{"formula": "near-interface C interstitial in nitrided SiO2/4H-SiC on the polar faces", "case": "0.6 Å into the amorphous SiO2 from interface 2, the C face, (000-1), of 4H-SiC against nitrided SiO2, bonded to 1 C + 3 Si at charge +2, bonded to 1 C + 2 Si at charge -4", "xc": "HSE06", "remark": "one site in one model; includes a wider rearrangement of the stack; its depth differs with its charge; this method missed its lab check", "Fermi level above the 4H-SiC VBM at which charge states +2 and 0 have equal formation energy [eV]": 0.30, "+2/0 transition level below the CBM of 4H-SiC [eV]": 2.83, "Fermi level above the amorphous SiO2 VBM at which charge states +2 and 0 have equal formation energy [eV]": 2.58, "(+2/0) charge transition level below the CBM of amorphous SiO2 [eV]": 4.89}